Li2PbPuCl8 in No. 2 by r²SCAN+U -> other spins edge below the valence band top 0.13 eV, other spins edge above the conduction band bottom 1.06 eV
Sr2YUO6 in P21/c by r²SCAN+U -> other spins edge below the valence band top 1.34 eV, other spins edge above the conduction band bottom 0.17 eV
NiTa2O6 in Pbcn by r²SCAN+U -> other spins edge below the valence band top 0.30 eV, other spins edge above the conduction band bottom 0.44 eV
Ca2MnAl2Si3O13 in No. 11 by r²SCAN+U -> other spins edge below the valence band top 0.01 eV, other spins edge above the conduction band bottom 0.53 eV
CrNbVO6 in No. 102 by r²SCAN+U -> other spins edge below the valence band top 0.75 eV, other spins edge above the conduction band bottom 0.84 eV
PbV2(P2O7)2 in No. 2 by r²SCAN+U -> other spins edge below the valence band top 1.87 eV, other spins edge above the conduction band bottom 0.99 eV
K2AgP4O12 in No. 9 by r2SCAN -> other spins edge below the valence band top 0.29 eV, other spins edge above the conduction band bottom 3.94 eV
Tl2LaMnBr8 in P-1 by r²SCAN+U+rVV10 -> other spins edge below the valence band top 0.03 eV, other spins edge above the conduction band bottom 2.77 eV